Simulation summary

Formula	Symmetry	Functional	Result
H3CO–Si(μ-NH)Si–OCH3 dimer structure strained by +1.5%	-	VASP (PBE, half hole)	ΔEB(N 1s) -0.93 eV; shift in 2p binding energy of the Si atom on the right 1.39 eV
Ba5Nb2O9(O2)	Cm	r²SCANh	enthalpy of formation -2.96 eV/atom